Simulation summary

LiBa3Zn5 (space group Fdd2) was studied in r2SCAN, where its magnetic moment per atom equals 0.00 μB per atom.
FeCo2Ir2 (space group #160) was studied in r2SCAN, where its magnetic moment per atom equals 1.59 μB per atom.
Cr3Be (space group #223) was studied in PBE, where its magnetic moment per atom equals 0.00 μB per atom.
Within r2SCAN, L12 TiNi3 (space group Pm-3m) is found to have a magnetic moment per atom of 0.00 μB per atom.
Within r2SCAN+rVV10, Tl2LuCl5 (space group #11) is found to have a magnetic moment per atom of 0.00 μB per atom.
Within HSE06+D3, O'3-sodium nickel dioxide (space group #12) is found to have a magnetic moment per atom of 0.25 μB per atom.
Within r2SCAN+U+rVV10, FeCl3 (space group R-3c) is found to have a magnetic moment per atom of 0.00 μB per atom.
Within r2SCAN+rVV10, LiCrVF6 (space group #163) is found to have a magnetic moment per atom of 0.67 μB per atom.